* C4H12Si [Pnma, no. 62], at 2 GPa: r²SCAN+D3(BJ) volume 7.8 Å³ per atom